When a neutral vacancy on the Zr sublattice in hexagonal ZrBr3 (P63/mcm) (24-site supercell) is calculated with PBE+D3(BJ), the mean outward relaxation of the nearest neighbours around the defect is 0.017 Å and the maximum displacement of a host atom from its unrelaxed position is 0.406 Å.
We ran PBEsol on a neutral vacancy on the Ti sublattice (site 3 of 3) in tetragonal Ba2SrTi3O9 (P4mm) (30-site supercell) and found that its mean outward relaxation of the nearest neighbours around the defect is 0.140 Å and its maximum displacement of a host atom from its unrelaxed position is 0.297 Å.